Computed values

formula, space group, system, functional, remark, specific surface energy [J/m²]
trigonal LaYCoRu3, P-3m1, "(0001)-oriented surface, nonmagnetic calculation", PBE, -, 1.04
rhombohedral NaLa8H8S6, R3m, "(0001)-oriented surface, same facet, different termination", r2SCAN, -, 0.80
cubic Laves phase ScIr2, -, (311)-oriented surface, PBE, -, 2.03
orthorhombic RhOF, Pmn21, (021)-oriented surface, r2SCAN, may be polar, 1.01
trigonal TlScTe2, P-3m1, (0001)-oriented surface, r2SCAN+rVV10, -, 0.30
tetragonal CsBePS4, I-4, (310)-oriented surface, r2SCAN+rVV10, -, 0.31
TiSi2-type titanium digermanide, -, (111)-oriented surface, r2SCAN, -, 1.26
C15 CaAl2, Fd-3m, (100)-oriented surface, PBE, -, 0.97
tetragonal lutetium oxyiodide (LuOI), P4/nmm, (001)-oriented surface, r2SCAN+D4, -, 0.10
monoclinic HfZr2, C2/m, (100)-oriented surface, r2SCAN, -, 1.82
hexagonal LaRu3Si2, P6/mmm, (10-11)-oriented surface, PBE, -, 1.80
Ba8Ge8H3, Pm, (10-1) surface, r2SCAN+rVV10, -, 0.72
cubic Pa2SbTe, Fm-3m, (111)-oriented surface, r2SCAN+rVV10, -, 1.37
Ir2Be, I4/mcm, (110) surface, PBE, -, 2.32
tetragonal Ta2Pd, P4/nmm, (001)-oriented surface, r2SCAN, -, 1.80
tetragonal LiBa2I5, I4/mcm, (101)-oriented surface, r2SCAN+rVV10, -, 0.28